DFT results

Calculations on LuKO₂ [P6₃/mmc] with r2SCAN+D3(BJ)-ATM yield a directional harmonic mean hole mass ⟨1/m_h*⟩⁻¹ of 1.313 m_0.
With r²SCAN, we obtain for Bi₂Sr₂Ba₂S [I4/mmm] a directional harmonic mean hole mass ⟨1/m_h*⟩⁻¹ of 0.517 m_0.
Calculations on CdKRbCsF₅ [Imm2] with r²SCAN (remark: doubtful) yield a directional harmonic mean hole mass ⟨1/m_h*⟩⁻¹ of 1.988 m_0.
Calculations on ZrPbO₃ [R3̄] with GGA-PBEsol (remark: doubtful: it relaxed to a cell whose proportions differ from the given one's by over 8%) yield a directional harmonic mean hole mass ⟨1/m_h*⟩⁻¹ of 1.112 m_0.
Calculations on ordered PbMg₀.₅Cd₀.₅SnSe₃ [C2] with r²SCAN yield a directional harmonic mean hole mass ⟨1/m_h*⟩⁻¹ of 0.239 m_0, a median optical transition energy E_med of 2.943 eV and an E_mix (ref. PbCdSnSe₃ and PbMgSnSe₃, both Imm2) of -0.616 meV/atom.
With r²SCAN, we obtain for BiLa₃O₃ [C2/m] a directional harmonic mean hole mass ⟨1/m_h*⟩⁻¹ of 0.311 m_0.
With GGA-PBEsol, we obtain for W₂Ta₂O₁₁ [R3̄m] (remark: doubtful) a directional harmonic mean hole mass ⟨1/m_h*⟩⁻¹ of 2.564 m_0.
Calculations on a sheet of Li2TeCl6 [P-31m] (1 layer) with r2SCAN+D3(BJ) yield a directional harmonic mean hole mass ⟨1/m_h*⟩⁻¹ of 2.909 m_0.
With MS2, we obtain for ordered In₀.₂₅Al₀.₅Ga₀.₂₅P₀.₇₅As₀.₂₅ [Pm] a directional harmonic mean hole mass ⟨1/m_h*⟩⁻¹ of 0.331 m_0 and an E_mix (ref. InGa₃P₃As and InAl₃P₃As, both Pm) of -5.510 meV/atom.
Calculations on ordered Ba₂CN₂BrI₀.₅Cl₀.₅ [P1] with r²SCAN (remark: doubtful) yield a directional harmonic mean hole mass ⟨1/m_h*⟩⁻¹ of 3.475 m_0.
Calculations on Zn₂SnMgO₄ [Cm] with r²SCAN (remark: doubtful) yield a directional harmonic mean hole mass ⟨1/m_h*⟩⁻¹ of 2.267 m_0.
With GGA-PBEsol, we obtain for Zn₃Hg₂MgCaS₇ [Cm] a directional harmonic mean hole mass ⟨1/m_h*⟩⁻¹ of 0.490 m_0 and an E_mix (ref. Mg₂Hg₂Zn₃S₇ and Ca₂Hg₂Zn₃S₇, both Cm) of 4.052 meV/atom.